diamond (111) face with all other surface sites capped by H atoms, reaction C2H2(g) → C2H2* (addition to dangling bonds; one C atom bonds to the bare site) at a bare C atom, H adsorbed on a neighbouring C atom, 0.88 nm² slab cell by ωB97M-V//r²SCAN+rVV10 with a CCSD(T) cluster correction (remark: r2SCAN+rVV10 missed its lab check on barriers) → activation barrier (from the adsorbed state) 0.38 eV, transition-state energy (relative to the separated reactants) 0.14 eV, reverse barrier 1.14 eV, overall barrier (largest rise from any state to a later one) 0.38 eV